Simulation summary

r²SCAN+rVV10//rev-vdW-DF2 predicts that the loss of one hydrogen atom from CH3* to give CH2* + H* on Ir(211) precovered with CH3 at 8.2 per nm² (surface cell area 1.09 nm²) (remark: not checked against measurements; the layer rearranges into a higher form than its reference, and a lower one may exist) has an energy change of the surface reaction, each species adsorbed on its own of -0.27 eV.
rev-vdW-DF2 gives the reaction CCHCHCCHC* → CCHCHC* + CHC* on Rh(111) precovered with 4.0 CO per nm² (1.01 nm² cell) (remark: not checked against measurements) an energy change of the surface reaction, each species adsorbed on its own of 0.30 eV.